| formula | theory | remark | exchange-mechanism migration barrier of the adatom at the surface [eV] |
|---|---|---|---|
| adsorbed Zn monomer on two Zn monolayers grown pseudomorphically on Cu(100) | DFT-PBEsol | not checked against measurements; the adatom is metastable, as it's lower once it enters or rearranges the surface; it may sink or react before it hops; the adatom is partly embedded, or the surface buckles under it; the added element's arrangement is assumed | 0.174 |
| Ni/Mo(100) (single adatom) | DFT-PBEsol | the same calculation in r2SCAN+rVV10 missed its lab check on barriers; probably depends on the cell's size | 1.076 |